DFT results

low-density amorphous structure of InGaZnO₄ at 5.53 grams per cubic centimetre, O atom (neighbours In at 2.07 Å (which has 4 O), In at 2.13 Å (5 O), In at 2.13 Å (5 O); 2.58 Å from the defect) at an O vacancy holding one H (charge 0; as H on metal; the missing O was bonded to 3 In and 1 Ga; nearest metals In at 1.9 Å, Zn at 2.1 Å, In at 2.3 Å, Ga at 3.0 Å and Ga at 3.5 Å)
functional: LAK on r²SCAN geometries
remark: not checked against measurements; a learned potential made the glass; this form is never the stable one in HSE06
¹⁷O Fermi contact term: -94.0 MHz
principal ¹⁷O HFCC (smallest in magnitude): -84.0 MHz
intermediate-magnitude ¹⁷O A-tensor principal component: -84.0 MHz
principal ¹⁷O hyperfine coupling constant of largest magnitude: -114 MHz